Calculated properties

Crystal; System; Functional; Remark; non-dissociative adsorption energy (negative if bound) [eV]
hydroxylated monoclinic ZrO2(-111), with 4.5 bridging OH per nm²; "bis(ethylcyclopentadienyl)ruthenium adsorbed on a full inhibitor layer of trimethoxy(propyl)silane (bound by Si(nPr)(OMe)3 + H* → SiC5H13O2* + CH4O; 2.3 per nm²), less one molecule per cell,, 1.33 nm² cell"; optB88-vdW//r2SCAN+rVV10; not checked against measurements; -1.45
amorphous Ta₂O₅ with 4.7 OH/nm²; "tricarbonyl(trimethylenemethane)ruthenium adsorbed on a full inhibitor layer of acetylacetone (enol) (bound by Hacac + OH* → C5H7O2* + H2O; 3.1 per nm²), less one molecule per cell,, slab cell with a surface area of 1.27 nm²"; rev-vdW-DF2//r2SCAN+rVV10; "not checked against measurements; one patch of a glass that a learned potential made; the slab has a lower form"; -0.78
clean W(110); "trichloro(cyclopentadienyl)hafnium adsorbed on a full inhibitor layer of bis(dimethylamino)dimethylsilane (bound by SiMe2(NMe2)2 → SiC4H12N* + C2H6N*; 1.3 per nm²), slab cell with a surface area of 1.48 nm²"; r2SCAN+rVV10; not checked against measurements; -0.57
amorphous Si₃N₄ with 4.3×10¹⁴ cm⁻² NH₂ and 4.3×10¹⁴ cm⁻² NH; "tris(acetylacetonato)ruthenium adsorbed on a full inhibitor layer of acetic acid (bound by AcOH + NH2* → C2H3O2* + NH3; 4.3 per nm²), less one molecule per cell,, slab cell with a surface area of 1.16 nm²"; optB88-vdW//r2SCAN+rVV10; "not checked against measurements; one patch of a glass that a learned potential made; the slab has a lower form"; -1.55
amorphous TiO₂ with 4.1 OH/nm²; butanethiol adsorbed, slab cell with a surface area of 1.46 nm²; r2SCAN+rVV10; "not checked against measurements; one patch of a glass that a learned potential made"; -1.12
amorphous SiO₂ with 4.1 OH/nm²; "H2O adsorbed on a full inhibitor layer of (dimethylamino)trimethylsilane (bound by SiMe3(NMe2) + H* → SiC3H9* + C2H7N; 2.8 per nm²), slab cell with a surface area of 1.45 nm²"; ωB97M-V//r2SCAN+rVV10; "r2SCAN+rVV10 missed its lab check on layers' densities and losses; one patch of a glass that a learned potential made; the slab has a lower form"; -0.54
amorphous Al₂O₃ with 7.2 OH/nm²; "MoO2Cl2 adsorbed on a full inhibitor layer of iodoethane (bound by EtI + H* → C2H5* + HI; 4.5 per nm²), less one molecule per cell,, slab cell with a surface area of 1.11 nm²"; optB88-vdW//r2SCAN+rVV10; "not checked against measurements; one patch of a glass that a learned potential made; the slab has a lower form"; -1.07
amorphous HfO₂ with 6.7 OH/nm²; "(cyclopentadienyl)tris(dimethylamido)hafnium adsorbed on a full inhibitor layer of butyltrihydroxysilane (bound by Si(nBu)(OH)3 + OH* → SiC4H11O3* + H2O; 4.2 per nm²), less one molecule per cell,, slab cell with a surface area of 1.19 nm²"; r2SCAN+rVV10; "not checked against measurements; includes a rearrangement of the surface; one patch of a glass that a learned potential made; the reference layer relaxed to a lower form"; -0.93
clean Mo(110); "MoCl5 adsorbed on a full inhibitor layer of diethyl sulfide (bound by Et2S → C2H5S* + C2H5*; 2.6 per nm²), less one molecule per cell,, slab cell with a surface area of 1.54 nm²"; optB88-vdW//r2SCAN+rVV10; "not checked against measurements; the reference layer relaxed to a lower form"; -6.17
clean Cu(111); "tetrakis(dimethylamido)hafnium adsorbed on a full inhibitor layer of butanethiol (bound by BuSH → C4H9S* + ½ H2; 6.1 per nm²), less one molecule per cell,, slab cell with a surface area of 1.48 nm²"; rev-vdW-DF2//r2SCAN+rVV10; not checked against measurements; -0.59
clean TiN (100) facet; "MoCl5 adsorbed on a full inhibitor layer of butanethiol (bound by BuSH → C4H9S* + ½ H2; 5.6 per nm²), slab cell with a surface area of 1.78 nm²"; optB88-vdW//r2SCAN+rVV10; "not checked against measurements; the adsorbed precursor is ionized, so this holds only at about one per cell; the reference layer relaxed to a lower form"; -1.00
clean Ru(0001); "tricarbonyl(2,3-dimethylbutadiene)ruthenium adsorbed on a full inhibitor layer of aniline (bound by aniline → C6H6N* + ½ H2; 1.9 per nm²), less one molecule per cell,, slab cell with a surface area of 1.57 nm²"; r2SCAN+rVV10; not checked against measurements; -4.36